With HISS, we obtain for Ga_i point defect near the interface of a-Al₂O₃ on a-InGaZn₄O₇ (interface 1, 0.2 Å into a-Al₂O₃, charge +3: bonded to 4 O, charge +1: bonded to 3 O + 2 Zn) (remark: one site in one model; includes a wider rearrangement of the stack; the defect moves or rebonds away from this site; not converged with the cell's size; its depth differs with its charge; the same calculation in HSE06 missed its lab check) a Fermi level above the amorphous InGaZn₄O₇ VBM at which charge states +3 and +1 have equal formation energy of 3.00 eV.
With DFT-HSE06, we obtain for substitutional W on an Zn site with added H near the amorphous HfO₂/amorphous InGaZn₄O₇ interface (at a depth of 0.3 Å in amorphous HfO₂ from interface 1) (remark: one site in one model; one charge is only metastable; the glass itself may hold the carrier; includes a wider rearrangement of the stack; its depth differs with its charge; this method missed its lab check) a Fermi level above the amorphous InGaZn₄O₇ VBM at which charge states +2 and +1 have equal formation energy of 3.22 eV.